DFT results

amorphous InGaZnO4 of low density (5.24 g/cm³), O atom (neighbours Zn at 2.05 Å (which has 4 O), Zn at 2.07 Å (3 O), In at 2.11 Å (5 O), In at 2.18 Å (6 O); 2.71 Å from the defect) at an O vacancy holding two H (charge +1; as two H on metals; the missing O was bonded to 2 Ga and 2 Zn; nearest metals Ga at 1.8 Å, Zn at 2.1 Å, Ga at 2.7 Å, Zn at 3.0 Å and Zn at 3.6 Å) | HSE06 on r²SCAN geometries (remark: a learned potential made the glass; the structure isn't a minimum in HSE06; this form is never the stable one in HSE06) | ¹⁷O Fermi contact term: -14.4 MHz | smallest-magnitude principal value of the ¹⁷O hyperfine tensor: -2.9 MHz | ¹⁷O hyperfine principal value (intermediate in magnitude): -3.1 MHz | ¹⁷O hyperfine coupling A_zz (largest-magnitude principal value): -37.3 MHz